First-principles data

HSE06 predicts that GeRuO4 (I41md) has a largest atomic moment of 1.10 μB, a magnetisation of 0.00 T and a lead of parallel spins over the best other order of -123 meV per magnetic atom.